Calculated properties

Task: estimate the r2SCAN result for an In atom (bonded to 5 O; 3.17 Å from the defect) at an O vacancy holding one H (charge -1; as H on metal; the missing O was bonded to 2 Ga and 1 Zn; nearest metals Ga at 1.9 Å, Zn at 2.1 Å, Ga at 2.7 Å, Ga at 3.1 Å and Zn at 3.4 Å) in glassy InGaZnO$_{4}$ (remark: not checked against measurements; a learned potential made the glass; it may ionize in a larger cell; metals trap two of the electrons, and in HSE06 such forms are almost never as stable as charge +1; without the cell's charged background, about 0.2 eV higher per unit of positive charge; with the core hole its sign may differ).
Answer: In 1s binding energy shift in the initial-state approximation, relative to the In mean in the pristine film -0.19 eV and In 1s BE shift (initial state only, same atom, defective minus pristine) 0.04 eV